Computed values

According to r2SCAN, the (010) surface of Ca2NiRhSn4 (space group Amm2) (ending in Ca2NiRhSn4 over Ca2NiRhSn4) has an isotropic surface stress f (tensile positive) of 1.8 N/m.
At the r2SCAN level, a trinickel silicide(1 1 0) slab (space group Pm-3m) (outermost layer a half-occupied layer of NiSi, subsurface 2 Ni) shows an isotropic surface stress f (tensile positive) of 2.5 N/m.
At the r2SCAN level, a La4Cu3MoO12(0 0 1) slab (space group P2_1/m) (outermost layer O, subsurface La2MoO5) shows an isotropic surface stress f (tensile positive) of 0.3 N/m.
According to r2SCAN, a Chevrel-phase Mo3Te4(11-20) slab (outermost layer Te, subsurface Te) has an isotropic surface stress f (tensile positive) of 0.4 N/m.
At the r2SCAN level, a C15 EuPt2(1 1 1) slab (outermost layer a half-occupied layer of Pt, subsurface Eu) shows an isotropic surface stress f (tensile positive) of 2.3 N/m.
At the r2SCAN+rVV10 level, a BeSiSb2(0 0 1) slab (space group I-42d) (outermost layer a half-occupied layer of Sb, subsurface BeSi) shows an isotropic surface stress f (tensile positive) of 1.3 N/m.
At the r2SCAN level, a barium nonahydridorhenate(11-24) slab (space group P6_3/mmc) (outermost layer a half-occupied layer of H, subsurface H, a half-occupied layer of H, a half-occupied layer of H and BaReH) shows an isotropic surface stress f (tensile positive) of 0.4 N/m.
According to r2SCAN, a VPd2(0 1 1) slab (space group Immm) (outermost layer Pd, subsurface V) has an isotropic surface stress f (tensile positive) of 2.0 N/m.
According to r2SCAN, a La3AlCrS7(1 0 0) slab (space group P2_1) (outermost layer La, subsurface LaS2) has an isotropic surface stress f (tensile positive) of -0.1 N/m.
According to r2SCAN, a Hf2NiP(0 0 1) slab (space group P2_1/m) (outermost layer Hf, subsurface P) has an isotropic surface stress f (tensile positive) of -1.8 N/m.
According to r2SCAN, a ZnNbO3F(0 0 1) slab (space group C2/m) (outermost layer O, subsurface O and ZnNbF) has an isotropic surface stress f (tensile positive) of 3.7 N/m.
According to r2SCAN, a ZrAu3(0 0 1) slab (space group Pmmn) (outermost layer 2 Au, subsurface ZrAu) has an isotropic surface stress f (tensile positive) of 2.9 N/m.
According to r2SCAN, a dipotassium monofluorophosphate(1 0 0) slab (space group Pnma) (outermost layer K, subsurface F) has an isotropic surface stress f (tensile positive) of 0.0 N/m.
According to r2SCAN, a Ca2NiO4(0 0 1) slab (space group I4/mmm) (outermost layer O, subsurface Ca) has an isotropic surface stress f (tensile positive) of 1.9 N/m.
According to r2SCAN, the (001) surface of Sc2Te (space group Pnma) (ending in half a plane of Sc over Te, Sc, Te, Sc, Sc, Sc, ScTe, ScTe, Sc, Sc, Sc, Te, Sc, Te, 2 Sc and Te) has an isotropic surface stress f (tensile positive) of 0.5 N/m.
According to r2SCAN, a palladium(1 1 0) slab (space group Fm-3m) (outermost layer a half-occupied layer of Pd, subsurface Pd) has an isotropic surface stress f (tensile positive) of 1.8 N/m.
According to r2SCAN, a Sr11Mg2Si10(0 1 0) slab (space group C2/m) (outermost layer Sr11Mg2Si10, subsurface Sr11Mg2Si10) has an isotropic surface stress f (tensile positive) of 0.4 N/m.
At the r2SCAN+rVV10 level, a CsSmZnTe3(0 0 1) slab (space group Cmcm) (outermost layer a half-occupied layer of CsZnTe, subsurface Te) (remark: 4f levels left out) shows an isotropic surface stress f (tensile positive) of 0.1 N/m.
At the r2SCAN level, a Nd3S4(1 0 0) slab (space group I-43d) (outermost layer a half-occupied layer of Nd, subsurface 2 S) shows an isotropic surface stress f (tensile positive) of 0.9 N/m.
According to r2SCAN+rVV10, a Rb2SnTe5(1 0 0) slab (space group I4/mcm) (outermost layer 2 Te, subsurface Rb2SnTe) has an isotropic surface stress f (tensile positive) of 0.2 N/m.
According to r2SCAN, the (01-11) surface of V2C (space group P-3m1) (ending in V over C) has an isotropic surface stress f (tensile positive) of 2.0 N/m.
According to r2SCAN, the (010) surface of Fe2Pt3 (space group Fdd2) (ending in Pt over Fe) has an isotropic surface stress f (tensile positive) of 2.5 N/m.
At the r2SCAN level, the (110) surface of SmCu2In (space group Fm-3m) (ending in SmCu2In over SmCu2In) shows an isotropic surface stress f (tensile positive) of 1.9 N/m.
According to r2SCAN, a GdTl(1 0 1) slab (space group P4/mmm) (outermost layer GdTl, subsurface GdTl) has an isotropic surface stress f (tensile positive) of 1.0 N/m.